Computed values

low-density a-InGaZnO4 (ρ = 5.53 g/cm³), O atom (bonded to 2 In and 1 Zn; 2.62 Å from the defect) at an O vacancy (charge +2; the missing O was bonded to 1 In and 2 Ga; nearest metals In at 2.1 Å, Ga at 2.6 Å, Ga at 2.6 Å, In at 3.3 Å and Zn at 3.4 Å)
functional: r2SCAN meta-GGA
remark: such values missed their lab check; a learned potential made the glass; the sign means little, as η is near 1
C_Q(¹⁷O): -4.37 MHz
EFG tensor asymmetry: 0.98

amorphous In-Zn mixed oxide with a molar In-to-Zn ratio of 1:3, O atom (bonded to 1 In and 3 Zn; 3.78 Å from the defect) at interstitial H (charge +1; as a hydroxyl; nearest metals Zn at 2.5 Å, Zn at 2.5 Å, Zn at 2.6 Å, Zn at 2.6 Å and Zn at 2.6 Å)
functional: LAK on r2SCAN geometries
remark: such values missed their lab check; a learned potential made the glass; includes a lasting rearrangement of the glass
C_Q(¹⁷O): -2.30 MHz

amorphous multicomponent oxide with In, Ga and Zn cations in a mole ratio of 1:1:4, O atom (of a hydroxyl; neighbours Zn at 2.01 Å (which has 5 O), Zn at 2.05 Å (4 O), Zn at 2.12 Å (5 O); H at 0.976 Å; 0.98 Å from the defect) at an O vacancy holding two H (charge +2; as one H on metal and a hydroxyl; the missing O was bonded to 4 Zn; nearest metals Zn at 2.0 Å, Zn at 2.3 Å, Zn at 2.3 Å, Zn at 2.3 Å and Zn at 3.5 Å)
functional: LAK on r2SCAN geometries
remark: such values missed their lab check; a learned potential made the glass
C_Q(¹⁷O): -6.14 MHz
EFG tensor asymmetry: 0.36

amorphous In-Ga-Zn oxide (In:Ga:Zn = 2:2:1), O atom (bonded to 3 In and 1 Ga; to 3 In without the defect; 3.67 Å from the defect) at interstitial H (charge -1; as a hydroxyl; nearest metals Ga at 2.4 Å, In at 2.4 Å, Zn at 2.5 Å, Zn at 2.7 Å and In at 3.1 Å)
functional: r2SCAN meta-GGA
remark: such values missed their lab check; a learned potential made the glass; metals trap two of the electrons, and in HSE06 such forms are almost never as stable as charge +1; includes a lasting rearrangement of the glass
C_Q(¹⁷O): -2.75 MHz
EFG tensor asymmetry: 0.60